{"compound": "NpIrSn intermetallic", "space_group": "P-62m", "system": "(10-10) slab, 6.3 Å slab", "method": "PBEsol+SOC", "magnetic moment [Bohr magnetons per atom]": 1.09}
{"compound": "BaFe2H6 (barium iron hydride)", "space_group": "P6/mmm", "system": "(10-11) slab, 12.3 Å slab", "method": "DFT (r2SCAN)", "magnetic moment [Bohr magnetons per atom]": 0.57}
{"compound": "CuMn2GeO6", "space_group": "R3", "method": "optPBE-vdW", "magnetic moment [Bohr magnetons per atom]": 0.70}
{"compound": "Co2ZnGe (cobalt zinc germanide)", "space_group": "P4/mmm", "system": "(110) slab, 4.0 Å slab", "method": "optB86b-vdW", "magnetic moment [Bohr magnetons per atom]": 0.42}
{"compound": "Fe2AlSi (iron aluminum silicide)", "space_group": "P4/mmm", "system": "(110) slab, 11.8 Å slab", "method": "DFT (r2SCAN)", "magnetic moment [Bohr magnetons per atom]": 0.35}
{"compound": "IrCoAl2 intermetallic", "system": "film with its surfaces parallel to the (110) planes, ~10 Å thick, outermost Al replaced by Cu", "method": "DFT (r2SCAN)", "magnetic moment [Bohr magnetons per atom]": 0.20}
{"compound": "Ru3Ir2Co intermetallic", "space_group": "P-3m1", "system": "(10-10) slab, 6.9 Å slab", "method": "DFT (r2SCAN)", "magnetic moment [Bohr magnetons per atom]": 0.47}
{"compound": "MgFeF4 (magnesium iron fluoride)", "space_group": "C2/c", "system": "(001) slab, 5.3 Å slab", "method": "DFT (r2SCAN)", "magnetic moment [Bohr magnetons per atom]": 0.67}